Computed values

At the DFT-r2SCAN level, Pb3Bi4 (P-43m) (pressurized to 2 GPa) shows a lattice constant a of 6.398 Å, a density of 9.242 g/cm³, a mean distance to the nearest neighbour of 2.988 Å and a mean distance from the Pb site to its 4 nearest neighbours of 2.988 Å.